Simulation summary

| Formula | Space group | Method | Calculated widest DOS gap near the Fermi level E$_F$ [eV] | Calculated E$_{LUMO}$ − E$_{HOMO}$ [eV] |
|---|---|---|---|---|
| Ag$_2$CdSiS$_2$Se$_2$ | C2 | GW (G0W0 from r2SCAN) | 1.683 | 1.683 |